First-principles data

According to r2SCAN meta-GGA, the Ta_Mo defect in ordered W0.6Mo0.4 (I4/mmm, no. 139) (1 in 10) has a mean density of states in a window of roughly ±0.4 eV centred on EF of 0.443 states/eV per atom.

According to DFT-LDA, MoIr3 (Pm-3m, no. 221) has a mean density of states in a window of roughly ±0.4 eV centred on EF of 0.774 states/eV per atom.

According to r2SCAN meta-GGA, a neutral Li interstitial in LiYHfZr (P3m1) (36-atom cell) (remark: doubtful: the cells may differ in a second way, such as a distortion that only some of them made, so their differences needn't come from the stated change) has a mean density of states in a window of roughly ±0.4 eV centred on EF of 0.946 states/eV per atom.

According to r2SCAN meta-GGA, Zr substituting for Hf (next to 1 C and 5 N) in Hf4CN3 (C2/m) (25% Zr) has a mean density of states in a window of roughly ±0.4 eV centred on EF of 0.261 states/eV per atom.

According to DFT (PBE), the Mn_Ni defect (site 1 of 3) in FeNi6 (R-3m, no. 166) (16.7% Mn) (remark: doubtful) has a mean density of states in a window of roughly ±0.4 eV centred on EF of 1.482 states/eV per atom, a spin polarisation in the vicinity of the Fermi level of -34.20 %, a total spin magnetic moment of the cell of 2.276 Bohr magnetons and a largest on-site spin moment of 1.819 Bohr magnetons.

At the r2SCAN+SOC level, the V_Sn^{0} defect in Cu3Sn (P6_3/mmc, no. 194) (24-atom cell) shows a mean density of states in a window of roughly ±0.4 eV centred on EF of 0.279 states/eV per atom.

At the r2SCAN meta-GGA level, the P_N defect in TaWN2 (P-6m2, no. 187) (1 in 18) shows a mean density of states in a window of roughly ±0.4 eV centred on EF of 0.373 states/eV per atom.

According to PBE+D3(BJ), the Fe_V defect in MoVS4 (P-6m2, no. 187) (1 in 4) has a mean density of states in a window of roughly ±0.4 eV centred on EF of 0.159 states/eV per atom, a largest on-site spin moment of 0.000 Bohr magnetons and a spin polarisation in the vicinity of the Fermi level of -3.72 %.

According to PBE+D3(BJ), the V_Pt^{0} defect (site 2 of 3) in Pt3TeSe5 (P3m1, no. 156) (36-atom cell) has a mean density of states in a window of roughly ±0.4 eV centred on EF of 0.332 states/eV per atom.

At the DFT (PBE) level, a neutral H interstitial in HfTe2 (P-3m1) (27-atom cell) shows a mean density of states in a window of roughly ±0.4 eV centred on EF of 0.274 states/eV per atom.

According to rev-vdW-DF2, ordered TaTe1.5S0.5 (P3m1, no. 156) has a mean density of states in a window of roughly ±0.4 eV centred on EF of 0.602 states/eV per atom.

At the SCAN level, Al substituting for Si (next to 6 Co, 1 Ni and 6 Si) in Co3NiSi4 (R3) (6.25% Al) shows a mean density of states in a window of roughly ±0.4 eV centred on EF of 0.311 states/eV per atom.

At the DFT (PBEsol) level, ZrMoN2 (P-6m2, no. 187) shows a mean density of states in a window of roughly ±0.4 eV centred on EF of 0.514 states/eV per atom.

According to r2SCAN meta-GGA, the Co_Ni^{0} defect (site 1 of 2) in CoNiSi4 (Imma, no. 74) (24-atom cell) has a mean density of states in a window of roughly ±0.4 eV centred on EF of 0.215 states/eV per atom.

According to DFT (PBEsol), GaBPAs (R3m) has a mean density of states in a window of roughly ±0.4 eV centred on EF of 0.108 states/eV per atom.

According to DFT (PBE), a neutral Al-on-Cu antisite in PtNiCuAl3 (I4/mmm) (24-atom cell) has a mean density of states in a window of roughly ±0.4 eV centred on EF of 0.253 states/eV per atom.

At the DFT (PBEsol) level, the Ca_Sr defect in Sr2TiReO6 (Fm-3m, no. 225) (1 in 8) shows a mean density of states in a window of roughly ±0.4 eV centred on EF of 0.361 states/eV per atom, a spin polarisation in the vicinity of the Fermi level of 14.89 %, a total spin magnetic moment of the cell of 5.218 Bohr magnetons and a largest on-site spin moment of 0.937 Bohr magnetons.

According to DFT (PBE), the P_Te defect in PtTe2 (P-3m1, no. 164) (1 in 18) has a mean density of states in a window of roughly ±0.4 eV centred on EF of 0.371 states/eV per atom.

At the DFT (PBE) level, L10 NiPt (P4/mmm, no. 123) (remark: doubtful: the average over energy may be far from the value at the Fermi level itself, and can even change the other way) shows a mean density of states in a window of roughly ±0.4 eV centred on EF of 1.450 states/eV per atom.

According to optB88-vdW, the V_S^{0} defect (site 4 of 4) in Mo3ReS8 (Imm2, no. 44) (24-atom cell) has a mean density of states in a window of roughly ±0.4 eV centred on EF of 0.192 states/eV per atom.

According to r2SCAN meta-GGA, NbW2ZrSi4 (Pm, no. 6) has a mean density of states in a window of roughly ±0.4 eV centred on EF of 0.491 states/eV per atom.

According to DFT-LDA, Zr substituting for Ti in TiTaSi2 (P-6m2) (25% Zr) has a mean density of states in a window of roughly ±0.4 eV centred on EF of 0.524 states/eV per atom.

According to DFT (PBEsol), Li2RhGa (I-4m2, no. 119) (under -3% of biaxial strain in the (001) plane) has a mean density of states in a window of roughly ±0.4 eV centred on EF of 0.322 states/eV per atom.

At the DFT (PBE) level, the Sc_Ta defect (site 2 of 2) in TiTaNbC3 (P-3m1, no. 164) (25% Sc) shows a mean density of states in a window of roughly ±0.4 eV centred on EF of 0.288 states/eV per atom.

According to PW91, Sn2PbCdSeTe3 (Pmmm, no. 47) has a mean density of states in a window of roughly ±0.4 eV centred on EF of 0.137 states/eV per atom.

At the PW91 level, Au4In3Sn (Pmm2, no. 25) shows a mean density of states in a window of roughly ±0.4 eV centred on EF of 0.336 states/eV per atom.

According to DFT (PBEsol), N substituting for C (site 2 of 3) in TaTi4C5 (R-3m) (6.67% N) has a mean density of states in a window of roughly ±0.4 eV centred on EF of 0.239 states/eV per atom.

At the DFT (PBE) level, In substituting for Fe (site 3 of 3) in CrFeTe2 (P3m1) (16.7% In) shows a mean density of states in a window of roughly ±0.4 eV centred on EF of 0.719 states/eV per atom, a spin polarisation in the vicinity of the Fermi level of 21.54 %, a total spin magnetic moment of the cell of 25.22 Bohr magnetons and a largest on-site spin moment of 3.380 Bohr magnetons.

According to rev-vdW-DF2, HfRh3 (Pm-3m) has a mean density of states in a window of roughly ±0.4 eV centred on EF of 0.931 states/eV per atom.

At the optB88-vdW level, ordered Ta0.75Nb0.25C (Pmmm, no. 47) shows a mean density of states in a window of roughly ±0.4 eV centred on EF of 0.320 states/eV per atom.

According to DFT (PBEsol), RhCo3Ni (Imm2, no. 44) has a mean density of states in a window of roughly ±0.4 eV centred on EF of 1.278 states/eV per atom, a spin polarisation in the vicinity of the Fermi level of -36.50 %, a largest on-site spin moment of 1.717 Bohr magnetons and a mixing enthalpy with respect to Immm RhCo4 and Immm RhNi4 of -7.629 meV atom⁻¹.

According to WC, In substituting for Li in LiFe2ZnAs2 (P4mm) (1 in 4) has a mean density of states in a window of roughly ±0.4 eV centred on EF of 0.643 states/eV per atom.